First-principles data

A Zn substitutional on Fe (Zn_Fe) in tantalum iron phosphide Ta₄FeP (P4/mcc) (1-in-4 replacement) was studied in r²SCAN, where its substitutional energy equals 0.07 eV. A thin film exposing the (110) face of intermetallic Sr₂Ir (thickness ≈ 8 Å) was studied in rev-vdW-DF2, where its E_vac − EF equals 3.06 eV. A Ga substitutional on Al (Ga_Al) in AlB₂P₃ (Pmm2) (1-in-8 replacement) was studied in r²SCANh (remark: doubtful: the cell isn't fully relaxed), where its calculated width of the largest electronic gap close to EF equals 1.214 eV and its calculated occupied-unoccupied gap equals 1.214 eV. Within LDA, a Ge substitutional on Al (Ge_Al) (next to 6 Al, 4 Co, 3 Ir and 1 Ni) in intermetallic IrCo₂NiAl₄ (R3̄m) (1-in-16 replacement) is found to have an electronic density of states near the Fermi level (within about 0.4 eV) of 0.538 states/eV per atom, a spin polarisation of the electronic states near the Fermi level of -2.50 %, a net magnetic moment of the simulation cell (spin only) of 3.265 μ_B and a highest spin moment of any atom of 0.307 μ_B.